Sr4Zr4O11 [P1, #1] | r2SCAN | Pugh's ductility index (B/G): 1.78 | longitudinal wave speed c_L: 6.81 km/s | speed of sound (transverse waves): 3.86 km/s | mean sound velocity v_m: 4.29 km/s | Debye characteristic temperature: 522 K | minimum lattice thermal conductivity: 1.3 W/mK
Hf2FePdSb2 [I-42d, #122] | r2SCAN | Pugh's ductility index (B/G): 2.01 | longitudinal wave speed c_L: 4.74 km/s | speed of sound (transverse waves): 2.59 km/s | mean sound velocity v_m: 2.89 km/s | Debye characteristic temperature: 318 K | minimum lattice thermal conductivity: 0.76 W/mK
C12H10CoN2O6 [C2/c, #15] | r2SCAN+rVV10 | Pugh's ductility index (B/G): 2.00 | longitudinal wave speed c_L: 4.77 km/s | speed of sound (transverse waves): 2.61 km/s | mean sound velocity v_m: 2.91 km/s | Debye characteristic temperature: 419 K | minimum lattice thermal conductivity: 1.3 W/mK
Y5RhAu2 [Pbam] | r2SCAN (remark: metallic, and in good metals electrons carry most of the heat) | Pugh's ductility index (B/G): 3.28 | longitudinal wave speed c_L: 3.62 km/s | speed of sound (transverse waves): 1.69 km/s | mean sound velocity v_m: 1.90 km/s | Debye characteristic temperature: 193 K | minimum lattice thermal conductivity: 0.45 W/mK
Zr6Pt7Ga16 [Fm-3m, #225] | r2SCAN (remark: metallic, and in good metals electrons carry most of the heat) | Pugh's ductility index (B/G): 2.54 | longitudinal wave speed c_L: 4.44 km/s | speed of sound (transverse waves): 2.26 km/s | mean sound velocity v_m: 2.53 km/s | Debye characteristic temperature: 296 K | minimum lattice thermal conductivity: 0.77 W/mK
BiCrF6 [R-3] | r2SCAN+U | Pugh's ductility index (B/G): 1.00 | longitudinal wave speed c_L: 2.95 km/s | speed of sound (transverse waves): 1.93 km/s | mean sound velocity v_m: 2.11 km/s | Debye characteristic temperature: 257 K | minimum lattice thermal conductivity: 0.63 W/mK
ordered Mg0.2Zn0.8 [Cmcm, #63] | r2SCAN (remark: metallic, and in good metals electrons carry most of the heat) | Pugh's ductility index (B/G): 2.53 | longitudinal wave speed c_L: 4.23 km/s | speed of sound (transverse waves): 2.15 km/s | mean sound velocity v_m: 2.41 km/s | Debye characteristic temperature: 287 K | minimum lattice thermal conductivity: 0.76 W/mK
TbPdAs [Pnma] | r2SCAN (remark: metallic, and in good metals electrons carry most of the heat) | Pugh's ductility index (B/G): 2.11 | longitudinal wave speed c_L: 4.40 km/s | speed of sound (transverse waves): 2.37 km/s | mean sound velocity v_m: 2.65 km/s | Debye characteristic temperature: 294 K | minimum lattice thermal conductivity: 0.71 W/mK
Mo2(PO4)3 [P-1] | r2SCAN+U | Pugh's ductility index (B/G): 1.52 | longitudinal wave speed c_L: 5.67 km/s | speed of sound (transverse waves): 3.36 km/s | mean sound velocity v_m: 3.72 km/s | Debye characteristic temperature: 461 K | minimum lattice thermal conductivity: 1.2 W/mK
NH4Y(SO4)2·H2O [P21/c, #14] | r2SCAN | Pugh's ductility index (B/G): 2.26 | longitudinal wave speed c_L: 4.99 km/s | speed of sound (transverse waves): 2.63 km/s | mean sound velocity v_m: 2.94 km/s | Debye characteristic temperature: 406 K | minimum lattice thermal conductivity: 1.2 W/mK
PdPt9Zn2 [P4/mmm, #123] | r2SCAN (remark: metallic, and in good metals electrons carry most of the heat) | Pugh's ductility index (B/G): 3.23 | longitudinal wave speed c_L: 4.29 km/s | speed of sound (transverse waves): 2.01 km/s | mean sound velocity v_m: 2.26 km/s | Debye characteristic temperature: 273 K | minimum lattice thermal conductivity: 0.76 W/mK
Ca4AgAu3 [I4/mmm, #139] | r2SCAN (remark: metallic, and in good metals electrons carry most of the heat) | Pugh's ductility index (B/G): 2.53 | longitudinal wave speed c_L: 3.24 km/s | speed of sound (transverse waves): 1.65 km/s | mean sound velocity v_m: 1.85 km/s | Debye characteristic temperature: 191 K | minimum lattice thermal conductivity: 0.44 W/mK
MnRh5Zn6 [Immm, #71] | r2SCAN (remark: metallic, and in good metals electrons carry most of the heat) | Pugh's ductility index (B/G): 2.32 | longitudinal wave speed c_L: 5.28 km/s | speed of sound (transverse waves): 2.76 km/s | mean sound velocity v_m: 3.09 km/s | Debye characteristic temperature: 387 K | minimum lattice thermal conductivity: 1.1 W/mK
TiWN2 [P4/mmm, #123] | r2SCAN (remark: metallic, and in good metals electrons carry most of the heat) | Pugh's ductility index (B/G): 2.67 | longitudinal wave speed c_L: 6.83 km/s | speed of sound (transverse waves): 3.41 km/s | mean sound velocity v_m: 3.83 km/s | Debye characteristic temperature: 532 K | minimum lattice thermal conductivity: 1.7 W/mK
MgCoSi2 [Cmcm, #63] | r2SCAN (remark: metallic, and in good metals electrons carry most of the heat) | Pugh's ductility index (B/G): 1.63 | longitudinal wave speed c_L: 7.07 km/s | speed of sound (transverse waves): 4.11 km/s | mean sound velocity v_m: 4.56 km/s | Debye characteristic temperature: 569 K | minimum lattice thermal conductivity: 1.5 W/mK
ordered Sn3PSe1.5S0.5 [C2/m, #12] | r2SCAN+rVV10 (remark: metallic, and in good metals electrons carry most of the heat) | Pugh's ductility index (B/G): 2.20 | longitudinal wave speed c_L: 4.15 km/s | speed of sound (transverse waves): 2.21 km/s | mean sound velocity v_m: 2.47 km/s | Debye characteristic temperature: 254 K | minimum lattice thermal conductivity: 0.57 W/mK